At the harmonic transition-state theory on optB88-vdW//rev-vdW-DF2 level, loss of chlorine to the surface, cyclo[CH(SiCl$_3$)CHCHCHCH]* → cyclo[CH(SiCl$_2$)CHCHCHCH]* + Cl*, on Ru/Si-terminated CsCl-type RuSi(110) (remark: the same calculation in rev-vdW-DF2 missed its lab check on barriers; DFT didn't follow the whole path) shows a log10 of the forward rate coefficient in s⁻¹ at 200 °C of -2.1, a log10 of the forward rate coefficient in s⁻¹ at 300 °C of 0.6, a log10 of the forward rate coefficient in s⁻¹ at 400 °C of 2.5, a log10 k$_b$ (s⁻¹ per site, unit coverages) at 300 °C of -5.4 and a log10 of the reactive sticking coefficient at 300 °C of -7.1.

According to detailed balance with unit sticking on r2SCAN+rVV10//rev-vdW-DF2, H2 adsorbed on Si-terminated ZrSi2(021) (axes c < a < b) (remark: the same calculation in rev-vdW-DF2 missed its lab check on binding energies) has a common logarithm of the desorption rate coefficient k$_{des}$ in s⁻¹ at 200 °C of 13.7, a common logarithm of the desorption rate coefficient k$_{des}$ in s⁻¹ at 300 °C of 13.8 and a common logarithm of the desorption rate coefficient k$_{des}$ in s⁻¹ at 400 °C of 13.9.

According to ωB97M(2) with measured sublimation enthalpies, the reaction MoF$_6$(g) + 3/2 SiH$_4$(g) → Mo(s) + 3/2 SiF$_4$(g) + 3 H$_2$(g) (remark: the same calculation in ωB97M-V missed its lab check) has a 298 K reaction enthalpy of -8.21 eV.

At the PBE0-D3(BJ)//ωB97X-D3(BJ) level, gaseous InCl3(OMe2) (name: trichloro(dimethyl ether)indium) (remark: not checked against measurements) shows an IP_vert of 10.63 eV, an adiabatic ionization energy (AIE) of 9.93 eV, an EA_vert of 0.29 eV, an adiabatic electron affinity of 1.58 eV and an anion vertical electron detachment energy (VEDE) of 2.71 eV.

According to PBEsol + defect scattering theory, off-center F on Ta's site in Ta (space group Im-3m) has a residual resistivity increase per at.% of defects, dilute limit of 6.38 μΩ cm per at.%.

At the HSE06 on r2SCAN geometries level, a Ga atom (neighbours O at 1.83, 1.85 and 1.92 Å; nearest metal Ga at 2.79 Å; 1.84 Å from the defect) with the most spin in its sphere at an O vacancy holding one H (charge 0; as H on metal; the missing O was bonded to 2 Ga and 1 Zn; nearest metals Ga at 1.6 Å, Ga at 1.8 Å, Zn at 2.2 Å, Ga at 2.9 Å and Ga at 3.1 Å) in amorphous Ga-Zn mixed oxide with a molar Ga-to-Zn ratio of 5:1 (remark: a learned potential made the glass; it may ionize in a larger cell; this form is never the stable one in HSE06) shows a s-orbital spin population in the atom's PAW sphere of 0.158 electrons, a p-orbital spin population in the atom's PAW sphere of 0.115 electrons and a n$_d$↑ − n$_d$↓ in the atom's PAW sphere of 0.009 electrons.

At the r2SCAN on HSE06 geometries level, a pair made of a H interstitial and a N monovacancy (H$_{\mathrm{i}}$–V$_{\mathrm{N}}$) in β-Si$_3$N$_4$ (charge -1, spin 1/2, on the N site with 3 Si at a mean 1.74 Å, about C1 symmetry, nucleus: Si with 1 H at 1.58 Å and 3 N at 1.74 to 1.77 Å, with the most spin) (remark: this charge is never the stable one) shows an integrated spin magnetization in the atom's Voronoi volume of 0.297 electrons.

According to PBEsol on r2SCAN geometries, slip by 1/6[11-2] on (111) in Ru (space group Fm-3m) (2% biaxial tensile strain in the plane) (remark: not checked against measurements) has an unstable SFE with out-of-plane relaxation only of 533 mJ/m² and a γ-surface energy at the full slip vector, atoms relaxed only perpendicular to the slip plane of -721 mJ/m².

According to rev-vdW-DF2 with HSE06 band edges, As on Be's site in wurtzite BeO (space group P63mc) (with the pure elements as reservoirs) (remark: not checked against measurements) has an E$_{form}$ (E$_F$ at midgap) of 9.66 eV and a thermodynamically stable charge state at E$_F$ = E$_{VBM}$ + E$_g$/2 of 1 e.

At the DFT (PBEsol) level, polar orthorhombic (Pca21) Hf$_{0.5}$Zr$_{0.5}$O$_2$ with Gd on 12.5% of the cation sites and compensating vacancies on 3.12% of the O sites ((001) thin film under +2% biaxial strain, one quasirandom Hf$_{14}$Zr$_{14}$Gd$_4$O$_{62}$ supercell) (remark: not checked against measurements) shows an a lattice parameter of 5.362 angstrom, a lattice constant b of 5.182 angstrom and a cell parameter c of 5.066 angstrom.

According to r2SCAN + T-matrix and Boltzmann transport, F on N's site in BN (space group F-43m) (charge +1, 1 unpaired electron, no free-carrier scattering, 1e20 defects/cm³) (remark: this method missed its lab check on dopants that give free carriers; the defect's scattering is probably a little low; leaves out scattering by the defect's spin or reorientation; rough, as an atom is too loosely held to be harmonic) has an average defect scattering rate of 3 THz phonons from the force-constant difference alone of 380 ns⁻¹, an average defect scattering rate of 4 THz phonons from the force-constant difference alone of 9.6 ns⁻¹, an average defect scattering rate of 6 THz phonons from the force-constant difference alone of 6.6 ns⁻¹, an average defect scattering rate of 8 THz phonons from the force-constant difference alone of 28 ns⁻¹, an average defect scattering rate of 12 THz phonons from the force-constant difference alone of 82 ns⁻¹ and an average defect scattering rate of 16 THz phonons from the force-constant difference alone of 120 ns⁻¹.

According to ωB97M-V//r2SCAN+rVV10, SiH3(NMe2) adsorbed on Si(111), with one H on each top Si atom (coverage 0.87 per nm², intact) (remark: not checked against measurements) has an adsorption energy (negative if bound) of -0.37 eV.

At the CCSD(T)//PBE0-D3(BJ) level, the gas-phase reaction BMe2(OMe) → BMe2 + OMe (remark: not checked against measurements) shows a BDE at 298 K of 574.5 kJ mol⁻¹.

According to DFT-LDA, rutile TiO$_2$ with 2 Ga_Ti and 1 V_O per 8-f.u. cell (most stable candidate in the search, (101) layer of P1 symmetry locked in plane to the SnO$_2$ lattice, rutile prototype axes) (remark: not checked against measurements; for one orientation of the dopants) has a unit cell parameter a of 4.684 angstrom, a lattice parameter b of 4.725 angstrom, a unit-cell edge length c of 2.924 angstrom, a cell volume per formula unit of 32.25 Å³ and a maximum absolute deviation of the lattice angles α, β, γ from 90° of 4.0 deg.

At the a collision-limit estimate on ωB97M-V//PBE0-D3(BJ) level, the gas-phase reaction Ru(EtCp)2 → Ru(EtCp) + EtCp (remark: not checked against measurements; unsure, as CCSD(T) disagrees) shows a log₁₀ of the upper-bound high-pressure-limit rate coefficient in s⁻¹ at 200 °C of -41.4, a log₁₀ of the upper-bound high-pressure-limit rate coefficient in s⁻¹ at 300 °C of -30.3 and a log₁₀ of the upper-bound high-pressure-limit rate coefficient in s⁻¹ at 400 °C of -22.5.

According to LAK ΔSCF on r2SCAN geometries, a Ga atom (neighbours O at 1.85, 1.87 and 1.89 Å; H at 1.63 Å; nearest metal Ga at 2.81 Å; 1.63 Å from the defect) at an O vacancy holding one H (charge +1; as H on metal; the missing O was bonded to 1 Ga and 2 Zn; nearest metals Ga at 1.8 Å, Zn at 2.1 Å, Zn at 2.8 Å, In at 3.1 Å and Ga at 3.7 Å) in underdense amorphous InGaZnO$_4$ of density 4.75 g/cm³ (remark: not checked against measurements; a learned potential made the glass; without the cell's charged background, about 0.2 eV higher per unit of positive charge) has a XPS chemical shift ΔE$_b$ of the Ga 2p level relative to its mean in the defect-free film of 0.94 eV.

At the r2SCAN meta-GGA level, Ge (Fd-3m) with Te on 0.463% of the Ge sites (2.0×10²⁰ cm⁻³) (periodic array of neutral dopants, at the undoped r2SCAN lattice) (remark: not checked against measurements) shows a theoretical bandgap shift caused solely by the dopants' lattice strain of -0.018 eV.

According to r2SCAN with spin–orbit coupling, the nickel gold silicide Ni$_4$Au$_2$Si$_7$ (space group C2/m) (structure optimized with r2SCAN, axes chosen so that a > c > b) has a ρ$_{0λ}$ from the directionally averaged conductivity in the constant-mean-free-path approximation of 24.9 ×10⁻¹⁶ Ω m².

According to r2SCAN+rVV10, single Li atom on suspended 1H-MoS$_2$ monolayer with a nearest opposite-face pair of S vacancies at 2% biaxial tension (initial adsorption site, periodic layer of 79 atoms per supercell) has a highest occupied molecular orbital (HOMO) energy with respect to the vacuum on the atom's side of the sheet of -5.15 eV and a LUMO level, with the atom-side vacuum level as zero of -4.52 eV.

At the r2SCAN+rVV10 level, P21/c Hf$_{0.25}$Zr$_{0.75}$O$_2$ (σ = 0, single SQS configuration, Zr$_{24}$Hf$_8$O$_{64}$) shows an effective coordination number of Hf of 6.8, an average bond distance of Hf to its bonded neighbors of 2.130 angstrom, an effective coordination number of Zr of 6.7, an average bond distance of Zr to its bonded neighbors of 2.141 angstrom, an effective coordination number of O of 3.4 and an average bond distance of O to its bonded neighbors of 2.139 angstrom.

According to PBE0-D3(BJ), the gas-phase reaction SiH3(NSi2H6) → SiH(NSi2H6) + H2 (NSi2H6: disilylamido) (remark: the same calculation in ωB97M-V missed its lab check) has an enthalpy of activation, ΔH‡, at T = 298 K for one step of 243.1 kJ mol⁻¹ and an activation entropy ΔS‡ at T = 298 K and p = 1 bar for a single step of 10 J/(mol K).

At the PBE0-D3(BJ) level, the gas-phase reaction Si(OMe)3(acac) → Si(OMe)3 + acac (acac: acetylacetonato) shows a r$_{min}$(Si–O), leaving ligand, reactant of 1.749 angstrom, an upper end of the range of Si–O distances to the leaving ligand in the optimized reactant structure of 1.936 angstrom, a summed Wiberg-Mayer bond order to the departing ligand of 0.93, an atoms-in-molecules (AIM) charge on the leaving ligand in the reactant of -0.83 e and an electronic dissociation energy to frozen fragments of 515 kJ mol⁻¹.

According to r2SCAN-D4//ωB97X-D3(BJ), the gas-phase dissociation GeMe3(NEt2) → GeMe2(NEt2) + CH3 (remark: not checked against measurements) has an energy required to break the bond at T = 0 K of 2.95 eV.

According to optB88-vdW//r2SCAN+rVV10, the reaction C2H5O* + H2 → EtOH + H* at a full inhibitor layer of ethanol (bound by EtOH → C2H5O* + ½ H2; 6.7 per nm²) on bare W(110) (1.48 nm² cell) (remark: r2SCAN+rVV10 missed its lab check on layers' densities and losses; a barrierless path may exist; the saddle may be that of another motion) has a transition-state level, with the zero of energy at the separated reactants of 0.49 eV and a largest step barrier relative to a minimum on the path of 1.63 eV.

According to DFT-LDA, ZrO$_2$ (Pca2₁) doped with Ce at 12.5% of the cation sublattice (stress-free, one Zr$_{28}$Ce$_4$O$_{64}$ SQS, monodomain, 1 = long axis, 3 = polarization direction with fluorite as the nonpolar reference) (remark: not checked against measurements) has a stiffness matrix element C11 of 374 GPa, a stiffness matrix element C22 of 387 GPa, a stiffness matrix element C33 of 375 GPa, a stiffness matrix element C23 of 143 GPa, a stiffness matrix element C13 of 138 GPa and a stiffness matrix element C12 of 161 GPa.

At the ωB97M-V//ωB97X-D3(BJ) level, the gas-phase dissociative electron attachment e⁻ + MoO2Cl2(SMe2) → MoOCl2(SMe2)⁻ + O (remark: not checked against measurements) shows a thermochemical onset at 0 K of 3.56 eV.

According to ωB97M-V//r2SCAN+rVV10, the reaction Zn(C2H5)2(g) → ZnC2H5* + C2H5* (dissociative adsorption; ZnC2H5 goes to the P atom and C2H5 to the In atom) at the two atoms of one dimer (bare In and bare P) on clean InP(001) with the (2×4) mixed-dimer reconstruction (cell cross-section 2.77 nm² parallel to the surface) (remark: not checked against measurements) has an adsorption energy before reaction, E(adsorbed) − E(separated) of -0.70 eV and an E(product) − E(separated reactants) of -1.40 eV.

According to DFT (PBEsol), lutetium-doped wurtzite AlN (33.3% of cation sites) ((0001)-oriented film at -3% biaxial strain, single Al$_{32}$Lu$_{16}$N$_{48}$ special quasirandom structure, monodomain) (remark: not checked against measurements) has a stiffness matrix element C11 of 287 GPa, a stiffness matrix element C12 of 151 GPa, a stiffness matrix element C13 of 131 GPa, a stiffness matrix element C33 of 274 GPa and a stiffness matrix element C44 of 60 GPa.

According to optB88-vdW//rev-vdW-DF2, the CH$_3$C(O)CHCO/Cu(111) adsorption system (remark: the same calculation in rev-vdW-DF2 missed its lab check) has an adsorption energy E$_{ads}$ (negative = bound) of -1.01 eV and a formation energy referenced to gas-phase CH$_4$, H$_2$O and H$_2$ of 5.16 eV.

At the harmonic transition-state theory on rev-vdW-DF2 level, the reaction CH2C* → CH2* + C* on Si/Ti-terminated C54-TiSi2(131) (axes a < b < c) (remark: this method missed its lab check on barriers) shows a log10 of the forward rate coefficient in s⁻¹ at 200 °C of -3.8, a log10 of the forward rate coefficient in s⁻¹ at 300 °C of -0.8 and a log10 of the forward rate coefficient in s⁻¹ at 400 °C of 1.3.

At the ωB97M-V//PBE0-D3(BJ) level, the gas-phase reaction MoFCl4 → MoFCl3 + Cl shows a BDE at 298 K of 190.1 kJ mol⁻¹, a ΔG$_{rxn}$ at 298 K and 1 bar of 148 kJ mol⁻¹, a ΔG$_{rxn}$ at 500 K and 1 bar of 119 kJ mol⁻¹ and a ΔG$_{rxn}$ at 700 K and 1 bar of 91 kJ mol⁻¹.

At the LAK on r2SCAN geometries level, a Zn atom (bonded to 4 O; 3.00 Å from the defect) at an O vacancy (charge +2; the missing O was bonded to 1 In and 3 Zn; nearest metals Zn at 2.3 Å, Zn at 2.3 Å, Zn at 2.5 Å, In at 2.5 Å and Zn at 3.0 Å) in amorphous In-Zn mixed oxide with a molar In-to-Zn ratio of 1:1 (remark: such values missed their lab check; a learned potential made the glass) shows a ⁶⁷Zn quadrupolar coupling constant C_Q of 20.9 MHz.